First-principles data

At the LDA level, TiCuAgF8 (space group P3m1, no. 156) (remark: doubtful: it includes the strain energy of another functional's geometry) shows an E_mix (ref. TiAg2F8 and TiCu2F8, both P-3m1) of 12.75 meV/atom.